According to GFN1-xTB (tight binding), C [Fd-3m] (+1% biaxial strain in the (110) plane) (remark: without LO-TO splitting) has an ω_max(Γ) of 1310 cm-1. Experimentally, unstrained C (diamond, Fd-3m) has a highest zone-centre phonon of 1331 cm⁻¹ (Raman).